ZnGa2SiAs4 (#121) was studied in DFT-r2SCAN (remark: doubtful), where its mean electron effective mass equals 0.08 electron masses.

Ca9TeSe2C9 (#189) was studied in AM05 (remark: doubtful), where its mean electron effective mass equals 1.23 electron masses.

Mg2CdZn2S5 (I-4m2) was studied in r2SCAN+D3(BJ)-ATM, where its mean electron effective mass equals 0.23 electron masses.

Within DFT-r2SCAN, In2Al3Ga3P6Sb2 (#8) (remark: doubtful: the gap is so narrow that the bands may be inverted) is found to have a mean electron effective mass of 0.23 electron masses.

Within DFT-PBEsol, Tl2PdClBr3 (#38) is found to have a mean electron effective mass of 0.65 electron masses.

Within SG4, Ba3TaN3 (#63) is found to have a mean electron effective mass of 0.36 electron masses.

An ultrathin sheet of AlPSe3 (#146) (1 layer) was studied in vdW-DF3-opt2, where its mean electron effective mass equals 0.21 electron masses.

SrZn2P2 (#139) was studied in TM (remark: doubtful: the gap is so narrow that the bands may be inverted), where its mean electron effective mass equals 0.28 electron masses.